First-principles data

formula & space group & case & theory & result \\
\hline
PaOI$_{3}$ & Cmcm & (010) face & r²SCAN+rVV10 & ionisation energy 6.5 eV \\
TaScYb$_{2}$O$_{6}$ & R3 & - & r2SCAN & mass density 8.53 g/cc; E$_{compound}$ − E$_{competing}$ phases 72 meV per atom; E$_{coh}$ 6.73 eV atom⁻¹ \\
Be$_{2}$CuPt & Fm$\bar{3}$m & (331) face & r2SCAN & surface formation energy 1.8 J/m² \\
CdZnP4 & P41 & - & HSE06 & calculated minimum direct band gap 2.27 eV; calculated SOC-corrected band gap 2.13 eV \\
ordered NiIn$_{0.5}$Al$_{0.5}$ & Fm$\bar{3}$m & - & r2SCAN & V/N 13 Å³ per atom \\
PtTe & P4$_{2}$/mmc & - & r²SCAN+rVV10 & heat of formation -0.3 eV atom⁻¹ \\
AlFeN & P4/nmm & (110) face & r2SCAN & surface formation energy 1.4 J/m² \\
Pd$_{3}$Fe$_{7}$ & C2/m & (010) face, slab: large & RPBE & RPBE adsorption energy of O -0.62 eV \\
Zr$_{8}$Y$_{7}$N$_{16}$ & R$\bar{3}$m & - & PBEsol & heat of formation -1.8 eV atom⁻¹ \\
PdY & P2$_{1}$3 & (100) face & r2SCAN & surface formation energy 0.8 J/m² \\
B$_{2}$S$_{3}$ & Cm & (010) face & r²SCAN+rVV10 & surface formation energy 0.3 J/m² \\
Mo$_{2}$Al$_{4}$O$_{9}$ & P$\bar{3}$c1 & - & r²SCAN+U & mass density 5.13 g/cc; E$_{compound}$ − E$_{competing}$ phases 22 meV per atom \\
Ca$_{15}$Ag$_{16}$ZnP$_{16}$O$_{64}$ & P1 & - & r2SCAN & mass density 4.73 g/cc; E$_{compound}$ − E$_{competing}$ phases 24 meV per atom; E$_{coh}$ 5.15 eV atom⁻¹ \\
Sn$_{3}$Hf$_{2}$Sc$_{3}$ & Cmcm & - & r2SCAN & total magnetic moment per atom 0.0 Bohr magnetons per atom \\
Ca$_{3}$NF$_{3}$ & Pm$\bar{3}$m & - & r2SCAN & mass density 2.91 g/cc; E$_{compound}$ − E$_{competing}$ phases 33 meV per atom; E$_{coh}$ 5.03 eV atom⁻¹ \\
Y$_{2}$ON & R$\bar{3}$m & - & r2SCAN & total magnetic moment per atom 0.0 Bohr magnetons per atom \\